{"formula": "A15 Mo3Ge", "sg": "Pm-3n, cubic", "xc": "LDA", "cell volume per atom [Å3/atom]": 14.6}